Calculated properties

According to PBEsol on HSE06 geometries, Si<sub>Al</sub>–V<sub>Al</sub> in w-AlN (charge +1, spin 3/2, about C1 symmetry, nucleus: Al with 4 N at 1.87 to 1.89 Å, 1.88 Å from the atom with the most spin) (remark: the ground state is unsure; the isotropic part lacks core polarization) has a ²⁷Al isotropic hyperfine coupling constant of -8.15 MHz and a ²⁷Al anisotropic hyperfine constant b (A∥ = a + 2b) of 0.35 MHz.

According to rev-vdW-DF2, the band of the Mo-O stretch of O bonded to Hf and Mo (one mode per cell) at the reacting site before the step O-H* + O-MoO2Cl* → (O)2MoO2* + HCl (earlier: MoO2Cl2 binds at O-H and loses Cl as HCl) on hydroxylated m-HfO<sub>2</sub>(001) surface at a bridging OH coverage of 7.6 nm⁻² (1.1 nm² supercell) (remark: not checked against measurements) has an IR intensity per cell with the field normal to the surface of 18 km/mol.